First-principles data

## pristine GaN(10-10), etch step COF2(g) → COF (on 1 Ga and 1 N) + F (on 1 Ga) (COF2 breaking its C-F bond), 0.99 nm² cell
r²SCAN+rVV10 results
remark: the saddle covers only a later part of the step; charges from the smooth valence density
Bader charge of the reacting Ga atom at the transition state: 1.64 e
Bader charge of the reacting N atom at the transition state: -1.43 e
Bader charge of the reacting C atom at the transition state: 2.08 e
Bader charge of the reacting F atom at the transition state: -0.63 e

## hydroxylated wurtzite ZnO(0001), with 5.6 bridging OH per nm², reaction O-GaEt2* + H2O → O-GaEt(OH)* + C2H6 (co-reactant's ligand exchange; following O-H* + GaEt3 → O-GaEt2* + C2H6; the grafted Ga is bonded to one O and one OH of the surface), 1.08 nm² cell
r²SCAN+rVV10 results
remark: the polar slab has an unscreened field; the saddle covers only a later part of the step
Bader charge of the reacting Ga atom at the transition state: 1.63 e
Bader charge of the reacting C atom at the transition state: -0.39 e